DFT results

NbNdCa2O6 (space group #4) by DFT (r2SCAN) → D_calc 5.12 g cm⁻³, energy relative to competing phases -14 meV atom⁻¹
Co2LaGeN (space group #63) by DFT (r2SCAN) → D_calc 7.73 g cm⁻³, energy relative to competing phases 61 meV atom⁻¹, cohesive energy 5.04 eV atom⁻¹, electronic density of states at the Fermi level N(EF) 0.50 per eV per atom
Ti4C3Bi (space group #166) by DFT (r2SCAN) → D_calc 6.91 g cm⁻³, energy relative to competing phases 67 meV atom⁻¹, cohesive energy 6.26 eV atom⁻¹, electronic density of states at the Fermi level N(EF) 0.47 per eV per atom
MoAlB MAB phase (space group Cmcm) by DFT (r2SCAN) → D_calc 6.41 g cm⁻³, energy relative to competing phases -44 meV atom⁻¹, cohesive energy 5.62 eV atom⁻¹, electronic density of states at the Fermi level N(EF) 0.22 per eV per atom [observed: density 6.373 g/cm³]
rock-salt BiSc by DFT (r2SCAN) → D_calc 7.77 g cm⁻³, energy relative to competing phases 10 meV atom⁻¹, cohesive energy 4.00 eV atom⁻¹, electronic density of states at the Fermi level N(EF) 0.15 per eV per atom
NbAgCs2Te4 (space group #70) by r2SCAN+rVV10 → D_calc 5.06 g cm⁻³, energy relative to competing phases -17 meV atom⁻¹, cohesive energy 3.51 eV atom⁻¹
GeMoO4 (space group #109) by r2SCAN+U → D_calc 6.16 g cm⁻³, energy relative to competing phases 32 meV atom⁻¹
Cu2RbS3 (space group #63) by DFT (r2SCAN) → D_calc 3.90 g cm⁻³, energy relative to competing phases 33 meV atom⁻¹, cohesive energy 3.47 eV atom⁻¹, electronic density of states at the Fermi level N(EF) 0.39 per eV per atom
MnTi2 (space group #139) by DFT (r2SCAN) → D_calc 5.66 g cm⁻³, energy relative to competing phases 25 meV atom⁻¹, cohesive energy 4.26 eV atom⁻¹, electronic density of states at the Fermi level N(EF) 0.68 per eV per atom
SrCaO4 (space group #5) by DFT (r2SCAN) → D_calc 3.83 g cm⁻³, energy relative to competing phases 13 meV atom⁻¹, cohesive energy 4.64 eV atom⁻¹
VNiAl (space group Cmcm) by DFT (r2SCAN) → D_calc 6.07 g cm⁻³, energy relative to competing phases 29 meV atom⁻¹, cohesive energy 4.75 eV atom⁻¹, electronic density of states at the Fermi level N(EF) 0.85 per eV per atom
rock-salt TiC (space group #225) by DFT (r2SCAN) → D_calc 4.91 g cm⁻³, cohesive energy 7.13 eV atom⁻¹, electronic density of states at the Fermi level N(EF) 0.124 per eV per atom [observed: density 4.9 g/cm³ (whisker), cohesive energy 7.3 eV per atom (rock salt)]
P (space group #12) by r2SCAN+D4 → D_calc 1.97 g cm⁻³, energy relative to competing phases 170 meV atom⁻¹ [observed: P (cubic P4, I-43m): density 1820 kg/m³, or 1.82 g/cm³ (298 K)]
Ti6ON (space group P-31c) by DFT (r2SCAN) → D_calc 4.84 g cm⁻³, energy relative to competing phases 17 meV atom⁻¹, cohesive energy 5.77 eV atom⁻¹, electronic density of states at the Fermi level N(EF) 0.48 per eV per atom
Ni2YSi2 (space group #139) by DFT (r2SCAN) → D_calc 5.89 g cm⁻³, energy relative to competing phases -60 meV atom⁻¹, cohesive energy 5.43 eV atom⁻¹, electronic density of states at the Fermi level N(EF) 0.60 per eV per atom
cubic Laves phase Ni2Ca by DFT (r2SCAN) → D_calc 5.83 g cm⁻³, energy relative to competing phases -4 meV atom⁻¹, cohesive energy 3.91 eV atom⁻¹, electronic density of states at the Fermi level N(EF) 0.73 per eV per atom
VAu2CuTe4 (space group #111) by r2SCAN+rVV10 → D_calc 7.60 g cm⁻³, energy relative to competing phases 64 meV atom⁻¹, cohesive energy 3.53 eV atom⁻¹
Zn2Na4Rb2O5 (space group #136), no spin by r2SCAN+rVV10 → D_calc 3.74 g cm⁻³, cohesive energy 3.31 eV atom⁻¹
Lu3Th (space group P63/mmc) by DFT (r2SCAN) → D_calc 10.39 g cm⁻³, energy relative to competing phases 47 meV atom⁻¹, cohesive energy 4.69 eV atom⁻¹, electronic density of states at the Fermi level N(EF) 1.12 per eV per atom
CoH6C4O6 (space group #14) by r2SCAN+U+rVV10 → D_calc 2.35 g cm⁻³, energy relative to competing phases 152 meV atom⁻¹
V2GaSn2 (space group Cmce) by DFT (r2SCAN) → D_calc 7.62 g cm⁻³, energy relative to competing phases 31 meV atom⁻¹, cohesive energy 3.88 eV atom⁻¹, electronic density of states at the Fermi level N(EF) 0.30 per eV per atom
defect chalcopyrite Ga2CdTe4 (space group #82) by r2SCAN+rVV10 → D_calc 5.66 g cm⁻³, energy relative to competing phases -16 meV atom⁻¹, cohesive energy 2.93 eV atom⁻¹ [observed: density 5.77 g/cm³ (defect chalcopyrite)]
FeBa3O5 (space group #62) by r2SCAN+U → D_calc 5.76 g cm⁻³, energy relative to competing phases 22 meV atom⁻¹
Rh5Mg2GeB2 (space group #127) by DFT (r2SCAN) → D_calc 8.62 g cm⁻³, energy relative to competing phases -102 meV atom⁻¹, cohesive energy 5.37 eV atom⁻¹, electronic density of states at the Fermi level N(EF) 0.19 per eV per atom
cubic pyrochlore Nb2Cd2O7 by DFT (r2SCAN) → D_calc 6.19 g cm⁻³, energy relative to competing phases 13 meV atom⁻¹, cohesive energy 5.52 eV atom⁻¹ [observed: density 6.28 g/cm³ (cubic, 298 K)]
Ga4VO8 (space group C2/m) by r2SCAN+U → D_calc 5.31 g cm⁻³, energy relative to competing phases 0 meV atom⁻¹
NiFeSb4 (space group #14) by DFT (r2SCAN) → D_calc 7.97 g cm⁻³, energy relative to competing phases 52 meV atom⁻¹, cohesive energy 3.30 eV atom⁻¹, electronic density of states at the Fermi level N(EF) 0.24 per eV per atom [observed: Fe0.5Ni0.5Sb2 (alloy, loellingite, Pnnm): density 8.12 g/cm³]
MnFeIn2 (space group P4/mmm) by DFT (r2SCAN) → D_calc 8.14 g cm⁻³, energy relative to competing phases 126 meV atom⁻¹, cohesive energy 3.08 eV atom⁻¹, electronic density of states at the Fermi level N(EF) 0.63 per eV per atom
orthorhombic Sr2Si (space group #62) by r2SCAN+rVV10 → D_calc 3.42 g cm⁻³, energy relative to competing phases -37 meV atom⁻¹, cohesive energy 3.38 eV atom⁻¹
GaSiO3 (space group P-31m) by DFT (r2SCAN) → D_calc 4.24 g cm⁻³, energy relative to competing phases 59 meV atom⁻¹, cohesive energy 5.67 eV atom⁻¹
Ca2Pt12Si7 (space group P-3) by DFT (r2SCAN) → D_calc 13.11 g cm⁻³, energy relative to competing phases 20 meV atom⁻¹, cohesive energy 5.89 eV atom⁻¹, electronic density of states at the Fermi level N(EF) 0.39 per eV per atom
SrTe2 (space group #140) by DFT (r2SCAN) → D_calc 5.39 g cm⁻³, energy relative to competing phases 22 meV atom⁻¹, cohesive energy 3.45 eV atom⁻¹